vdW-DF-C09 predicts that BaCu2O2 [I41/amd] (on the lattice of SrCu2O2) has a calculated band-gap energy of 1.4 eV.
r2SCAN gives an atomically thin sheet of Ta₂MoS₆ a calculated band-gap energy of 0.0 eV.
CAM-B3LYP predicts that CsAs4N3O6 [P6/mmm] (+3.6% shear strain between [1-100] and [11-20]) has a calculated band-gap energy of 6.8 eV.
r2SCAN+rVV10 gives SnTeS₄ [P1̄] ((100) plane strained biaxially by +1%) a calculated band-gap energy of 1.1 eV.
rVV10 gives Hf4ZrS5Se5 [P3m1] a calculated band-gap energy of 0.3 eV.
HSE06 predicts that MgMnCo2 [R-3m] has a calculated band-gap energy of 0.0 eV.
BEEF-vdW predicts that ε1-copper germanide ((001) plane strained biaxially by -1%) has a calculated band-gap energy of 0.0 eV.
WC gives MgAs₄O₈ [P1̄] a calculated band-gap energy of 1.5 eV.
r2SCAN predicts that PbSnBi2 [Fm-3m] has a calculated band-gap energy of 0.0 eV.
PBEsol gives Zr2FeSi2 [C2/m] (-1% uniaxial strain along [001]) a calculated band-gap energy of 0.0 eV.
PBEsol predicts that Fe₆GaTl [P4/mmm] ((001) plane strained biaxially by +0.75%) has a calculated band-gap energy of 0.0 eV.
PBEsol predicts that InSH [P6̄m2] has a calculated band-gap energy of 0.0 eV.
r2SCAN predicts that CsTl₂NbSe₄ [I4̄2m] (in the CsTl₂NbS₄ lattice) has a calculated band-gap energy of 2.1 eV.
HSE12 predicts that Ta4V2Ge5 [Ibam] has a calculated band-gap energy of 0.0 eV.
evGW@r2SCAN gives CaCoS₂O₈ [C2/m] (ε_[100] = -1%, uniaxial) a calculated band-gap energy of 8.0 eV.
HSE06+D3 predicts that C₈H₂₆Al₂N₄ [P1̄] ((001) plane strained biaxially by +1%) has a calculated band-gap energy of 5.0 eV.
r2SCAN+rVV10 gives Mn3NP [Cmcm] (no spin) a calculated band-gap energy of 0.0 eV.
GW (G0W0@PBEsol) predicts that HfGeO4 [Cm] has a calculated band-gap energy of 4.9 eV.
PBEsol gives Pt₃In₇ [Im3̄m] a calculated band-gap energy of 0.0 eV.
LDA gives Ta₂Al₂O₂BrCl₇ [P1] a calculated band-gap energy of 0.0 eV.
GW (G0W0@PBE) predicts that C7H3F2N [P21/m] (at 4 GPa) has a calculated band-gap energy of 5.3 eV.
r2SCAN-L gives NbCo₂ [P6₃/mmc] ((0001) plane strained biaxially by +1.6%) a calculated band-gap energy of 0.0 eV. In the lab, unstrained NbCo2 (MgCu2 type, Fd-3m) shows a band gap of 0 eV (a metal, no gap).
PBEsol predicts that HfAg [P4/nmm] ([100]–[001] shear strain: +2.25%) has a calculated band-gap energy of 0.0 eV.
r2SCAN0 gives Hf₃TiS₂Se₆ [P3m1] a calculated band-gap energy of 1.7 eV.